DFT results

LaYC2I2 (Cm) | PBE+D3(BJ) | smallest first-neighbour distance of lanthanum 2.490 Å | longest La bond length in the first coordination shell 2.821 Å
lanthanum yttrium oxide (La4Y2O9) (C2/m) | DFT-PBE | smallest first-neighbour distance of lanthanum 2.342 Å | longest La bond length in the first coordination shell 2.689 Å
intermetallic LaY3Pt4Bi4 (Cm) | DFT-PBEsol | smallest first-neighbour distance of lanthanum 2.943 Å | longest La bond length in the first coordination shell 2.962 Å
LaAgSTe (P21/c) | DFT-PBE | smallest first-neighbour distance of lanthanum 2.951 Å | longest La bond length in the first coordination shell 3.019 Å
LaCuS2 (P21/c) | DFT-PBEsol | smallest first-neighbour distance of lanthanum 2.845 Å | longest La bond length in the first coordination shell 3.481 Å
lanthanum ruthenium iron silicide (La2Ru3Fe3Si4) (P2/m) | DFT-PBEsol | smallest first-neighbour distance of lanthanum 3.126 Å | longest La bond length in the first coordination shell 3.632 Å
LaCN2Cl (P21/m) | DFT-PBEsol | smallest first-neighbour distance of lanthanum 2.528 Å | longest La bond length in the first coordination shell 2.622 Å